DFT results

Formula & Space group & Method & Result \\
\hline
orthorhombic Y$_{5}$GeSe$_{4}$ & Immm, #71 & DFT (r2SCAN) & PDOS(E$_{F}$) of yttrium 4d orbitals per eV per atom of Y 0.62; PDOS(E$_{F}$) of germanium 4s orbitals per eV per atom of Ge 0.005; PDOS(E$_{F}$) of germanium 4p orbitals per eV per atom of Ge 0.14; PDOS(E$_{F}$) of selenium 4p orbitals per eV per atom of Se 0.068 \\
La5Zr3N8 & R-3m & DFT (r2SCAN) & PDOS(E$_{F}$) of lanthanum 5d orbitals per eV per atom of La 0.42; PDOS(E$_{F}$) of lanthanum 4f orbitals per eV per atom of La 0.077; PDOS(E$_{F}$) of zirconium 4d orbitals per eV per atom of Zr 0.29; PDOS(E$_{F}$) of nitrogen 2p orbitals per eV per atom of N 0.078 \\
monoclinic Ag$_{3}$IF$_{3}$ & C2/m, #12 & DFT (r2SCAN) & PDOS(E$_{F}$) of silver 4d orbitals per eV per atom of Ag 0.84; PDOS(E$_{F}$) of iodine 5p orbitals per eV per atom of I 1.13; PDOS(E$_{F}$) of fluorine 2p orbitals per eV per atom of F 0.38 \\
orthorhombic intermetallic Ca$_{2}$Bi$_{3}$ & Immm, #71 & r2SCAN+rVV10 & PDOS(E$_{F}$) of calcium 3d orbitals per eV per atom of Ca 0.25; PDOS(E$_{F}$) of bismuth 6s orbitals per eV per atom of Bi 0.030; PDOS(E$_{F}$) of bismuth 6p orbitals per eV per atom of Bi 0.58 \\
cubic intermetallic MgNi$_{4}$In & F$\bar{4}$3m, #216 & DFT (r2SCAN) & PDOS(E$_{F}$) of nickel 3d orbitals per eV per atom of Ni 1.06; PDOS(E$_{F}$) of indium 5s orbitals per eV per atom of In 0.17; PDOS(E$_{F}$) of indium 5p orbitals per eV per atom of In 0.34 \\
Zr3Cu4Ga2 & C2/m & DFT (r2SCAN) & PDOS(E$_{F}$) of zirconium 4d orbitals per eV per atom of Zr 1.16; PDOS(E$_{F}$) of copper 3d orbitals per eV per atom of Cu 0.16; PDOS(E$_{F}$) of gallium 4s orbitals per eV per atom of Ga 0.011; PDOS(E$_{F}$) of gallium 4p orbitals per eV per atom of Ga 0.33 \\
tetragonal intermetallic HfZrMnCo & P4mm, #99 & DFT (r2SCAN) & PDOS(E$_{F}$) of hafnium 5d orbitals per eV per atom of Hf 0.56; PDOS(E$_{F}$) of zirconium 4d orbitals per eV per atom of Zr 0.70; PDOS(E$_{F}$) of manganese 3d orbitals per eV per atom of Mn 0.84; PDOS(E$_{F}$) of cobalt 3d orbitals per eV per atom of Co 0.23 \\
monoclinic lanthanum tantalum germanide La$_{2}$Ta$_{3}$Ge$_{4}$ & P2$_{1}$/c, #14 & DFT (r2SCAN) & PDOS(E$_{F}$) of lanthanum 5d orbitals per eV per atom of La 0.53; PDOS(E$_{F}$) of lanthanum 4f orbitals per eV per atom of La 0.078; PDOS(E$_{F}$) of tantalum 5d orbitals per eV per atom of Ta 0.96; PDOS(E$_{F}$) of germanium 4s orbitals per eV per atom of Ge 0.011; PDOS(E$_{F}$) of germanium 4p orbitals per eV per atom of Ge 0.13 \\
tetragonal calcium iridium palladium silicide Ca$_{2}$IrPd$_{3}$Si$_{4}$ & P$\bar{4}$m2, #115 & DFT (r2SCAN) & PDOS(E$_{F}$) of calcium 3d orbitals per eV per atom of Ca 0.31; PDOS(E$_{F}$) of iridium 5d orbitals per eV per atom of Ir 0.47; PDOS(E$_{F}$) of palladium 4d orbitals per eV per atom of Pd 0.20; PDOS(E$_{F}$) of silicon 3p orbitals per eV per atom of Si 0.35 \\
trigonal sodium silver rhodium chloride NaAgRhCl$_{6}$ & P$\bar{3}$1c, #163 & DFT (r2SCAN) & PDOS(E$_{F}$) of silver 4d orbitals per eV per atom of Ag 0.47; PDOS(E$_{F}$) of rhodium 4d orbitals per eV per atom of Rh 1.74; PDOS(E$_{F}$) of chlorine 3p orbitals per eV per atom of Cl 0.38 \\
orthorhombic intermetallic V$_{2}$CrPd$_{6}$ & Fmmm, #69 & DFT (r2SCAN) & PDOS(E$_{F}$) of vanadium 3d orbitals per eV per atom of V 1.00; PDOS(E$_{F}$) of chromium 3d orbitals per eV per atom of Cr 0.89; PDOS(E$_{F}$) of palladium 4d orbitals per eV per atom of Pd 0.36 \\
tetragonal lanthanum tin oxide La$_{6}$Sn$_{3}$O$_{2}$ & I4/mmm, #139 & DFT (r2SCAN) & PDOS(E$_{F}$) of lanthanum 5d orbitals per eV per atom of La 0.66; PDOS(E$_{F}$) of lanthanum 4f orbitals per eV per atom of La 0.080; PDOS(E$_{F}$) of tin 5s orbitals per eV per atom of Sn 0.003; PDOS(E$_{F}$) of tin 5p orbitals per eV per atom of Sn 0.22; PDOS(E$_{F}$) of oxygen 2p orbitals per eV per atom of O 0.031 \\